Simulation summary

hexagonal diamond Sn (P63/mmc) by LDA -> bulk modulus 46 GPa [measured: Sn (I41/amd): bulk modulus 53 GPa]
Cd2MgS4Zn (P3m1) by PBEsol -> bulk modulus 63 GPa
CuIn2Sn3 (P63/mmc) by MACE-MPA-0 (machine-learned potential) -> bulk modulus 43 GPa
P4Sn3 (P63/m) by LDA -> bulk modulus 45 GPa
AgGeNi2 (Fm-3m), on the lattice of Ni2ZnGe by r2SCAN -> bulk modulus 257 GPa
InScN2 (I-42d) by PET-OMAD-S (machine-learned potential) -> bulk modulus 136 GPa
BaGe3O9Sr2 (P4/mmm) by rigid-ion Morse (force field) -> bulk modulus 196 GPa
Al3PAsSb (Cm) by SevenNet-l3i5 (machine-learned potential) -> bulk modulus 62 GPa
cubic perovskite GeI3K by PET-OMat-S (machine-learned potential) -> bulk modulus 21 GPa
In2GaSb3 (Imm2) by PBEsol -> bulk modulus 45 GPa
Ge5Si4Sn (I-4m2) by PET-OMAD-S (machine-learned potential) -> bulk modulus 69 GPa
Mg2Zn3S3Se2 (R3m) by PET-MAD-S 1.6 (machine-learned potential) -> bulk modulus 61 GPa